DFT results

Formula; System; Method; Shortest bond of Si (at its best place at the wall) [Å]; Bader charge of Si (at its best place at the wall) [e]; Shortest bond of Si (in its preferred domain) [Å]; Bader charge of Si (in its preferred domain) [e]
(Si_Hf, V_O) defect pair at the 180° domain wall parallel to (010) in the polar orthorhombic Pca2₁ phase of HfO₂; Pbca-like wall with tetragonal mode reversed and polar layers in registry, q = 0, defect pair at (0, 0, 0) and (0.25, -0.25, -0.25) in the nonpolar parent cell, 3-fold coordinated O site, one pair per 53 Å² of wall; r2SCAN+rVV10; 1.73; 1.92; 1.73; 1.92